Computed values

r²SCAN+rVV10 gives YSeI in Pmmn a nearest neighbours (Y–Se) of 2.83 Å and a nearest neighbours (Y–I) of 3.03 Å.
r²SCAN+rVV10 gives Ba3GeTe4 in Pmn21 a nearest neighbours (Ge–Te) of 2.76 Å and a nearest neighbours (Ba–Te) of 3.43 Å.
DFT-r2SCAN predicts that Zr2Pt5Si3 in Cmc21 has a nearest neighbours (Pt–Si) of 2.37 Å and a nearest neighbours (Zr–Si) of 2.83 Å.
DFT-r2SCAN gives NbLuRa2O6 in Fm-3m a nearest neighbours (Nb–O) of 2.01 Å, a nearest neighbours (Lu–O) of 2.22 Å and a nearest neighbours (Ra–O) of 3.00 Å.
DFT-r2SCAN gives Y2IrCuGa4 in Amm2 a nearest neighbours (Cu–Ga) of 2.55 Å, a nearest neighbours (Ga–Ga) of 2.55 Å, a nearest neighbours (Ir–Ga) of 2.59 Å, a nearest neighbours (Y–Cu) of 2.91 Å and a nearest neighbours (Y–Ir) of 2.91 Å.
r²SCAN+rVV10 gives C11H10AgN3O3 in P2/c a nearest neighbours (C–H) of 1.08 Å, a nearest neighbours (O–N) of 1.25 Å, a nearest neighbours (C–N) of 1.34 Å and a nearest neighbours (Ag–N) of 2.20 Å.
r²SCAN+rVV10 predicts that TcK6P4 in P63mc has a nearest neighbours (Tc–P) of 2.27 Å and a nearest neighbours (K–P) of 3.22 Å.
r²SCAN+rVV10 gives Bi2Mg2Ba in I4/mmm a nearest neighbours (Mg–Bi) of 2.95 Å and a nearest neighbours (Ba–Bi) of 3.79 Å.
DFT-r2SCAN predicts that Nb10Ge6S in P-31m has a nearest neighbours (Nb–S) of 2.43 Å, a nearest neighbours (Nb–Nb) of 2.67 Å and a nearest neighbours (Nb–Ge) of 2.70 Å.
r²SCAN+rVV10 predicts that Al2Ca5Sb6 in Pbam has a nearest neighbours (Al–Sb) of 2.67 Å and a nearest neighbours (Ca–Sb) of 3.14 Å.
DFT-r2SCAN predicts that GaPd12Y4 in Im-3m has a nearest neighbours (Pd–Ga) of 2.40 Å, a nearest neighbours (Pd–Pd) of 2.76 Å and a nearest neighbours (Y–Pd) of 2.97 Å.
DFT-r2SCAN gives Pd2AgSi4 in R-3m a nearest neighbours (Pd–Si) of 2.43 Å and a nearest neighbours (Pd–Ag) of 2.67 Å.
DFT-r2SCAN predicts that Ir4LaGe2 in P42/mnm has a nearest neighbours (Ir–Ge) of 2.54 Å and a nearest neighbours (La–Ge) of 3.01 Å.
DFT-r2SCAN predicts that BiSr3O6 in R-3 has a nearest neighbours (Bi–O) of 2.10 Å and a nearest neighbours (Sr–O) of 2.45 Å.
DFT-r2SCAN gives Ni5Ga3Si2 in Cmcm a nearest neighbours (Ni–Si) of 2.35 Å and a nearest neighbours (Ni–Ga) of 2.39 Å.
r²SCAN+U gives TaIrCuO6 in Pc a nearest neighbours (Ir–O) of 1.88 Å, a nearest neighbours (Ta–O) of 1.93 Å and a nearest neighbours (Cu–O) of 1.98 Å.
DFT-r2SCAN gives Ga2SrGe2 in P-3m1 a nearest neighbours (Ga–Ge) of 2.54 Å and a nearest neighbours (Sr–Ge) of 3.19 Å.
DFT-r2SCAN predicts that Mo2Ti3 in I4/mmm has a nearest neighbours (Ti–Mo) of 2.65 Å.
r²SCAN+rVV10 predicts that ordered SiTe1.5S0.5 in Cm has a nearest neighbours (Si–S) of 2.16 Å and a nearest neighbours (Si–Te) of 2.51 Å.
DFT-r2SCAN gives AuRh2Ru in P4/mmm a nearest neighbours (Ru–Rh) of 2.64 Å and a nearest neighbours (Au–Au) of 2.73 Å.
DFT-r2SCAN gives Ga3Nb4Ta in I4/mcm a nearest neighbours (Ga–Ga) of 2.55 Å, a nearest neighbours (Ta–Ta) of 2.55 Å, a nearest neighbours (Ta–Ga) of 2.71 Å and a nearest neighbours (Nb–Ga) of 2.73 Å.
r²SCAN+rVV10 predicts that Na3LiNp2Te6 in C2/m has a nearest neighbours (Np–Te) of 3.05 Å, a nearest neighbours (Li–Te) of 3.11 Å and a nearest neighbours (Na–Te) of 3.17 Å.
DFT-r2SCAN predicts that AgPt2Pd8 in C2/m has a nearest neighbours (Pd–Pd) of 2.75 Å, a nearest neighbours (Pd–Pt) of 2.75 Å and a nearest neighbours (Pd–Ag) of 2.79 Å.
DFT-r2SCAN predicts that NaYCdF6 in P3 has a nearest neighbours (Na–F) of 2.26 Å, a nearest neighbours (Y–F) of 2.29 Å and a nearest neighbours (Cd–F) of 2.35 Å.
DFT-r2SCAN gives Ga2Co2Sr in Fddd a nearest neighbours (Co–Ga) of 2.36 Å and a nearest neighbours (Sr–Ga) of 3.20 Å.
DFT-r2SCAN predicts that Ta3W4Mo in P4/mmm has a nearest neighbours (W–Mo) of 2.75 Å and a nearest neighbours (Ta–W) of 2.78 Å.
DFT-r2SCAN gives Ba2Ag3P4 in Ibam a nearest neighbours (P–P) of 2.19 Å, a nearest neighbours (Ag–P) of 2.56 Å and a nearest neighbours (Ba–P) of 3.33 Å.
r²SCAN+rVV10 gives C5H6CdCl3N3O2 in C2/c a nearest neighbours (N–H) of 1.02 Å, a nearest neighbours (C–H) of 1.08 Å, a nearest neighbours (O–N) of 1.23 Å, a nearest neighbours (C–N) of 1.32 Å, a nearest neighbours (C–C) of 1.37 Å and a nearest neighbours (H–Cl) of 2.17 Å.
DFT-r2SCAN predicts that CuNiMg4La2 in Amm2 has a nearest neighbours (La–Ni) of 2.68 Å, a nearest neighbours (Mg–Cu) of 2.75 Å, a nearest neighbours (Mg–Ni) of 2.77 Å and a nearest neighbours (La–Cu) of 2.89 Å.
DFT-r2SCAN gives NbMoIr6 in P-6m2 a nearest neighbours (Ir–Ir) of 2.71 Å, a nearest neighbours (Mo–Ir) of 2.72 Å and a nearest neighbours (Nb–Ir) of 2.74 Å.
DFT-r2SCAN predicts that Yb5Pt2 in C2/c has a nearest neighbours (Yb–Pt) of 2.83 Å.
r²SCAN+rVV10 predicts that C22H20B2F8N4 in P-1 has a nearest neighbours (H–N) of 1.03 Å, a nearest neighbours (C–H) of 1.08 Å, a nearest neighbours (C–N) of 1.33 Å and a nearest neighbours (B–F) of 1.40 Å.